Computed values

When the reaction [C2H3O2]* + RuCp2 → C5H5* + [C2H3O2]Ru(C5H5) (RuCp2 = bis(cyclopentadienyl)ruthenium) at a full inhibitor layer of acetic acid (bound by AcOH + OH* → C2H3O2* + H2O; 3.4 per nm²) on a-SiO₂ (4.1 OH/nm²) (1.45 nm² surface unit cell, gas-phase pressure of 10 Pa) is calculated with transition-state theory on ωB97M-V//r²SCAN+rVV10 (remark: not checked against measurements; from a constrained structure, not a true saddle; one patch of a glass that a learned potential made; the slab has a lower form; with estimated vibrations), the log10 k_fwd (k_fwd in s⁻¹, adsorbed reactant) at 250 °C is -27.4.